Formula & Space group & experiment & Method & E$_{f}$ [eV per atom] \\
\hline
Mg3As2I12 & P622 & - & DFT-HSE06 & -0.7 \\
In3As2P & P3m1 & - & r²SCAN+rVV10 & -0.4 \\
LaSr$_{2}$O$_{3}$ & C2/m & - & r²SCAN+rVV10 & -3.0 \\
ZrHf$_{3}$O & P3m1 & - & DFT-PBEsol & -1.0 \\
Be$_{2}$MnAs$_{2}$ & P$\bar{3}$m1 & - & DFT-r2SCAN & -0.3 \\
Mn$_{2}$HgS$_{3}$ & P3m1 & - & DFT-r2SCAN & -0.8 \\
MoNb$_{4}$Ti$_{2}$Hf & R3m & - & DFT-r2SCAN & 0.0 \\
sulvanite-type copper tantalum telluride & - & - & r²SCAN+rVV10 & -0.3 \\
PtSr$_{2}$As$_{2}$ & Cmc2$_{1}$ & - & r²SCAN+rVV10 & -1.2 \\
Au$_{2}$Rb$_{3}$Br & I4/mmm & - & DFT-r2SCAN & -0.8 \\
aluminum(III) oxide & R3m & Al2O3 (corundum, R-3c): formation enthalpy -3.4735 eV/atom (single crystal, 298.15 K, combustion calorimetry) & DFT-HSE06 & -3.0 \\
InNi$_{3}$Y$_{3}$Sb$_{2}$ & Imm2 & - & DFT-r2SCAN & -0.8 \\
ordered Rb$_{0.5}$Na$_{0.5}$NbSe$_{2}$ & P$\bar{3}$m1 & - & r²SCAN+rVV10 & -1.2 \\
MnNa$_{6}$O$_{4}$ & P6$_{3}$mc & - & DFT-r2SCAN & -1.5 \\
AlY$_{2}$TeSeBr$_{5}$ & C2 & - & DFT-r2SCAN & -1.8 \\
MnCs$_{3}$O$_{3}$ & P2$_{1}$/c & - & r²SCAN+U & -1.6 \\
Mo$_{2}$Ga$_{2}$BiLuO$_{12}$ & Pc & - & r²SCAN+U & -2.2 \\
CaAg4Au & F-43m & - & DFT-r2SCAN & -0.2 \\
VHfF$_{6}$ & Fm$\bar{3}$m & - & PBE0 & -3.7 \\
Fe$_{3}$Te & P4/nmm & - & DFT-r2SCAN & 0.0 \\
AlSi31C28N4 & P-43m & - & DFT-r2SCAN & -0.4 \\
Be$_{7}$SiN$_{6}$ & C222 & - & DFT-r2SCAN & -1.1 \\
AlAgRb$_{2}$Sb$_{2}$ & Ibam & - & r²SCAN+rVV10 & -0.4 \\
Bi$_{3}$GaBa$_{3}$PF$_{2}$ & Pma2 & - & r²SCAN+rVV10 & -1.7 \\